Calculated properties

When Ta2GaC (R3m) is calculated with SevenNet-0 (machine-learned potential), the Hill-averaged shear modulus G_H is 51.60 GPa, the E_Hill is 140.9 GPa, the C11 is 234.1 GPa, the C12 is 123.7 GPa, the C13 is 151.8 GPa and the C33 is 249.9 GPa.
We ran PET-OMat-S (machine-learned potential) on Y4Ni2Si3Ge (Cm) and found that its Hill-averaged shear modulus G_H is 58.35 GPa, its E_Hill is 145.3 GPa, its max. Γ phonon freq. (computed cell) is 331.2 cm^-1, its energy of mixing ΔE_mix (reference states: Y2NiSi2 and Y2NiGe2, both in space group C2/m) is 5.704 meV atom⁻¹, its Voigt-Reuss-Hill Poisson ratio ν_VRH is 0.245 and its polycrystalline P-wave velocity is 5.639 km/s.